DFT results

[CAM-B3LYP] BeCu2Cl4 (space group I-42m), neutral Cl vacancy, 35-atom cell: calculated gap between the highest occupied and lowest unoccupied levels = 4.022 eV, total spin moment per cell = 1 μ_B, maximum local spin moment = 0.173 μ_B
[DFT-PBEsol] Mg-La-Zn compound Mg2LaZn2 (space group I4/mmm), (100) surface plane, 4.3-Å-thick slab: calculated band gap = 0.00 eV
[SCAN+rVV10] Cs-Rb-Hg-Bi compound Cs2Rb2HgBi2 (space group R-3m) (remark: doubtful: it includes the strain energy of another functional's geometry): formation enthalpy = -0.47 eV atom⁻¹
[rVV10] CoTeBr (space group C2/m), freestanding sheet, 5 ML: cleaving energy = 0.42 J/m^2
[OFR2] ZrTiW2Si8 (space group C222), neutral W vacancy, 24-atom cell: electronic density of states near the Fermi level (within about 0.4 eV) = 0.313 states/eV per atom
[M05-2X] GaAl7As4Sb4 (space group R3m), neutral As vacancy (site 1 of 4), 48-atom cell (remark: doubtful: the run may have ended in a false, metastable or unconverged electronic or spin state): calculated widest DOS gap near the Fermi level EF = 0.266 eV, calculated gap between the highest occupied and lowest unoccupied levels = 0.000 eV, total spin moment per cell = 0.500 μ_B, maximum local spin moment = 0.075 μ_B
[DFT-r2SCAN] Fe-Co-Al compound Fe5Co6Al (space group Immm), (001) surface plane, 6.0-Å-thick slab: electronic density of states near the Fermi level (within about 0.2 eV) = 0.521 states/eV per atom, spin polarisation near the Fermi level = -52.24 %, maximum local spin moment = 3.136 μ_B
[DFT-PBEsol] Ti2NiAl3 (space group P63/mmc), (10-10) surface, 4.4 Å film: net spin moment = 0.25 μB per atom
[HLE17] Sc2Zr2O7 (scandium zirconium oxide) (space group C2/m) (remark: doubtful): CBM effective mass = 2.51 mₑ
[PBEsol+DMFT] Co-Pt-Ni compound CoPt5Ni4 (space group P4/mmm), Zn_Pt defect (site 2 of 3), 10% Zn doping: largest lasting magnetic moment of any d shell in the paramagnetic regime = 1.311 μ_B, largest instantaneous d-shell moment m_inst = 1.827 μ_B
[mBEEF] CaGe2O5 (space group P-1), Rh substituting for Ge (site 1 of 3), 1 in 8: total spin moment per cell = 1 μ_B, maximum local spin moment = 0.549 μ_B
[DFT-PBEsol] SnGe (tin germanide) (space group P63mc), (10-10) surface plane, 15.0 Å film with H-terminated surfaces: ionization potential (IP) = 4.36 eV